Simulation summary

At the r2SCAN+rVV10 level, a stack of two CaPSe3 monolayers shows an interlayer normal stiffness of 37.6 GPa/nm, an interfacial shear stiffness of 13.8 GPa/nm and an interlayer gap between outermost atomic planes of 3.222 Å.

At the r2SCAN+rVV10 with HSE06 band edges level, the ML GaS/Pt(111) interface (remark: this method failed a lab check: a barrier's change between two contacts, against spectra) shows an electron Schottky barrier of 1.104 eV and a hole Schottky barrier of 2.171 eV.

According to r2SCAN+rVV10 with HSE06 band edges, the α-CdP2(100)/pyrochlore La2Zr2O7(110) heterojunction has a valence band offset ΔEv (positive if lower in La2Zr2O7) of 2.43 eV and a conduction band offset ΔEc (positive if lower in La2Zr2O7) of -1.00 eV.

At the r2SCAN with HSE06 band edges level, HfO2 with a CaLu overlayer (remark: a learned potential made the glass; doubtful) shows a hole Schottky barrier of 4.659 eV.

According to r2SCAN with HSE06 band edges, Be on H-terminated diamond(110) (remark: this method failed its lab check) has an electron Schottky barrier of 4.88 eV and a hole Schottky barrier of 0.42 eV.

According to r2SCAN+rVV10, CrB-type TaB(010) on top of cubic GaN(100) (remark: this method failed a lab check: work of separation) has a work of separation of 5.95 J m⁻².

According to r2SCAN, crystalline NbN on amorphous Al2O3 with 7 O/nm² between them (remark: a learned potential made the glass) has a workfunction of the detached gate metal of 6.367 eV.

At the r2SCAN+rVV10 with HSE06 band edges level, tetragonal NiF2(100) with a tetragonal Nb3Si2(111) overlayer (remark: this method failed a lab check: a barrier's change between two metals on one substrate) shows an electron Schottky barrier of 2.21 eV and a hole Schottky barrier of 3.78 eV.

At the r2SCAN with HSE06 band edges level, Sc/AlSb(001) (remark: this method failed a lab check: a barrier's change between two contacts on one III–V crystal; this method failed a lab check: a barrier's change between two nitrides or other such compounds on Si or Ge) shows an electron Schottky barrier of 0.55 eV and a hole Schottky barrier of 1.02 eV.

According to r2SCAN, Al2O3 with a crystalline IrRu overlayer (remark: a learned potential made the glass; this method failed its lab check) has an effective metal work function of 4.998 eV.

According to r2SCAN, VNi3/InAlAs2(001) has a specific interfacial energy of 0.78 J m⁻².

According to r2SCAN, Se in place of N at the interface of In0.25Ga0.75N on GaN(0001) (2.85×10¹⁴ per cm²) has an energy change on moving the impurity from the main interface site to the N site in the bulk of GaN of 0.50 eV, an energy change on moving the dopant from the main interface site to the N site in the sixth atomic layer on the GaN side of 0.46 eV, an energy to move the impurity from the main interface site to the N site in the fourth atomic layer of GaN of 0.42 eV, a relative energy (N site in the 2nd atomic layer of GaN vs. main interface site) of 0.30 eV, an energy with respect to the main interfacial site when replacing nitrogen in the first atomic layer of In0.25Ga0.75N of 0.00 eV and an energy change on moving the impurity from the main interface site to the N site in the bulk of In0.25Ga0.75N of 0.15 eV.